First-principles data

Task: estimate the mBEEF result for O₆OsRuSr(112̄0) surface in No. 149 (10.5 Å thick) (remark: doubtful).
Answer: electron affinity 4.8 eV